According to PBEsol+D3(BJ), a sheet of CaHBr (P4/nmm) (1 layer) has an ionization energy of 6.97 eV.
At the DFT-r2SCAN level, Li4Cl3F (Pm-3m) shows a density of 2.134 g/cm³, a mean distance to the nearest neighbour of 2.460 Å, a lattice constant a of 4.920 Å, a mean distance from F to its 6 nearest neighbours of 2.460 Å and a mean distance from Cl to its 6 nearest neighbours of 2.460 Å.
At the PBE+D3(BJ) level, an isolated sheet of VZr2HfSe8 (C2/m) (2L) (remark: doubtful) shows a cleavage energy of 0.50 J/m².
According to DFT-PBE, the (001) face of GaV4S8 (F-43m) (14.6 Å thick layer) has a mean distance to the nearest neighbour of 2.307 Å, a distance between the film's outermost nuclei of 12.56 Å and a shortest distance between two atoms of 2.223 Å.
According to DFT-r2SCAN, the (11-20) surface of Pb4CdSTe4 (R3m) (6.6 Å film) has an electron affinity of 4.18 eV.
At the DFT-r2SCAN level, the (11-20) face of AlGa2In2P5 (R3m) (6.0 Å thick layer) shows an electron affinity of 4.76 eV.
At the TPSS level, InAlNSb (R3m) (remark: doubtful) shows a density of states within about 0.4 eV of the Fermi level of 0.226 states/eV per atom.
According to DFT-r2SCAN, ordered GaAs0.5Sb0.5 (R3m) (remark: doubtful) has a density of states within about 0.2 eV of the Fermi level of 0.016 states/eV per atom.